Computed values

InPu2Si in P4/mmm by PBEsol (remark: not the ground state) => ω_max(Γ) of the simulation cell 219.8 1/cm, largest single-site spin moment (m_max) 5.097 μB
BaSrHfS4 in Cmcm by SevenNet-0 (machine-learned potential) => ω_max(Γ) of the simulation cell 438.6 1/cm, energy relative to the I4mm ordering 0.338 meV/atom
ordered Hf0.75Zr0.25Fe in I4/mmm, I4/mmm chemical order, 50% hetero-pairs by SevenNet-0 (machine-learned potential) => ω_max(Γ) of the simulation cell 198.3 1/cm, energy relative to the P4/mmm ordering -1.209 meV/atom
TaRbCs2S2Se2 in Ccc2 by PET-OMat-S (machine-learned potential) => ω_max(Γ) of the simulation cell 425.4 1/cm, energy relative to the Fmm2 ordering -7.421 meV/atom
AlCsF4 in P4/mmm by PET-OMat-S+D3(BJ) (machine-learned potential) => ω_max(Γ) of the simulation cell 667.0 1/cm
CdNa2SiSeS3 in Cmm2 by PET-OMat-S (machine-learned potential) => ω_max(Γ) of the simulation cell 506.0 1/cm, energy relative to the Cm ordering 1.263 meV/atom
In2AuAg3MgCa in R-3m by SevenNet-0 (machine-learned potential) => ω_max(Γ) of the simulation cell 191.7 1/cm
AlYSc2N4 in Cm by PET-OMat-S (machine-learned potential) => ω_max(Γ) of the simulation cell 688.7 1/cm, energy relative to the P4mm ordering -36.96 meV/atom
Cu2CoLa6Ba3 in P-31c by MACE-MPA-0 (machine-learned potential) => ω_max(Γ) of the simulation cell 129.5 1/cm, energy relative to the P-31m ordering with 67% unlike pairs -6.231 meV/atom
In2Cu9Ge in I4/mmm, I4/mmm chemical order, 67% hetero-pairs by PBEsol => ω_max(Γ) of the simulation cell 243.3 1/cm
BiSb3Te6 in C2/c by PET-OMat-S (machine-learned potential) => ω_max(Γ) of the simulation cell 138.9 1/cm, energy relative to the Imm2 ordering 5.796 meV/atom